First-principles data

formula & space group & functional & result \\
\hline
Zr$_{4}$RhGe & I422 & r²SCAN & ρλ along the worst axis 36.4 ×10⁻¹⁶ Ω m² \\
TaS$_{2}$ & P6$_{3}$/mmc & r²SCAN+rVV10 & ρλ along the worst axis 240 ×10⁻¹⁶ Ω m²; current spin polarization 15 % \\
Hf$_{5}$AlSn$_{2}$ & I4/mcm & r²SCAN & ρλ along the worst axis 32.6 ×10⁻¹⁶ Ω m² \\
Ti$_{2}$V$_{3}$Al$_{3}$ & Pmmm & r²SCAN & ρλ along the worst axis 49.2 ×10⁻¹⁶ Ω m² \\